HISS gives Al on Si's site near the interface of nitrided SiO2 on the polar faces of 4H-SiC (3.1 Å into the 4H-SiC from interface 1, the Si face, (0001), of 4H-SiC against nitrided SiO2) (remark: one site in one model; shallow levels aren't counted) a favoured charge state with the Fermi energy at the 4H-SiC VBM of 0.00 e and a q at EF = E_CBM (4H-SiC) of -1 e.